Calculated properties

| Formula | Symmetry | System | Method | Frequency below which heat is carried (50%) [cm-1] | Frequency below which heat is carried (90%) [cm-1] |
|---|---|---|---|---|---|
| Ti3WP6O24 | R3 | at 300 K | r2SCAN meta-GGA | 83 | 316 |